Computed values

We ran LAK on r2SCAN geometries on a Ga atom (bonded to 4 O; 2.93 Å from the defect) at an O vacancy holding two H (charge +2; as one H on metal and a hydroxyl; the missing O was bonded to 1 In, 1 Ga and 1 Zn; nearest metals Ga at 1.7 Å, In at 2.3 Å, Zn at 2.4 Å, In at 3.3 Å and Zn at 3.4 Å) in amorphous indium gallium zinc oxide with an atomic ratio of In:Ga:Zn = 2:1:2 (remark: such values missed their lab check; a learned potential made the glass; the sign means little, as η is near 1) and found that its ⁷¹Ga quadrupole coupling constant (C_Q) is 12.2 MHz.

When the reaction MoCp(CO)2(NO)* → MoCp(CO)(NO)* + CO* on Mo(110) precovered with 4.6 NH per nm² (A = 1.75 nm²) is calculated with rev-vdW-DF2 (remark: this method missed its lab check on clean surfaces' barriers), the E_a,app (from the gas-phase reactant) is -4.93 eV and the transition-state destabilisation relative to the clean surface, both energies referenced to the gas (positive = less stable) is 0.65 eV.